Calculated properties

formula, symmetry, system, method, remark, result
AlAs0.969N0.031, F-43m, random alloy, HSE06, -, calculated band gap 2.0 eV
cubic Y2O3, -, "Ba(Y), 8a site at (0, 0, 0)", HSE06, further charges may be stable, zero phonon line (electron capture at charge 0) 4.87 eV; relaxation energy (electron capture at charge 0) 1.37 eV; mean phonon energy (electron capture at charge 0) 52 meV; lower bound on the Huang Rhys factor (electron capture at charge 0) 26.2; classical barrier to nonradiative capture (electron capture at charge 0) 2.24 eV; emission peak if radiative (electron capture at charge 0) 3.50 eV
MoZnN2 (10-10), P63mc, "top layer MoZnN2, then MoZnN2", r2SCAN, -, tensile surface stress averaged over directions 2.8 N/m
Sn3Y5 (10-10), P63/mcm, "top layer Sn, then Y", r2SCAN, -, surface energy 1.2 J/m2
NbLa3O7 (110), Cmcm, "top layer half a layer of O, then O, from the bulk band edges", HSE06, -, electron affinity 2.0 eV
L12 Fe3Ga, Pm-3m, dilute Sn solute, r2SCAN, it replaces Ga, heat of solution at saturation 0.63 eV; change of volume 6.9 Å³ per solute atom; solute moment -0.1 μB
C8H7KO2S, P21/c, "F(O), 4e (0.1, 0.06, 0.66), μ_i from equilibrium with the host's decomposition phases", r²SCAN+rVV10 with HSE06 band edges, further charges may be stable, formation energy with Fermi level at valence band top (charge +1) 0.60 eV; formation energy with Fermi level at valence band top (charge 0) 2.04 eV
3C-SiC, F-43m, P on Si's site next to a vacancy of Si, HSE06, P_Si–v_Si can rearrange into a lower defect; shallow levels aren't counted, lowest stable charge -1 e
Mo3BaO10, P21/c, "V(Mo), 4e Wyckoff site, (x, y, z) = (0.28, 0.14, 0.6)", r²SCAN with HSE06 band edges, -, transition level above valence band (+2/+1) 1.34 eV; transition level below conduction band (+2/+1) 2.42 eV; transition level above valence band (-2/-3) 3.49 eV; transition level below conduction band (-2/-3) 0.27 eV; transition level above valence band (-3/-4) 3.61 eV; transition level below conduction band (-3/-4) 0.15 eV
PuRu3B2, P6/mmm, "(11-20) surface, ending in half a plane of Ru over PuRuB2", r2SCAN, -, surface energy 2.2 J/m2
CsDyMo2O8, P2/c, "(101) surface, ending in O over O and 2 O", r2SCAN, -, outer atoms move out from slab middle (O) 0.41 Å
PtAgF6 (10-1), P-1, "top layer half a layer of F, then F, from the bulk band edges", r2SCAN, -, electron affinity 8.1 eV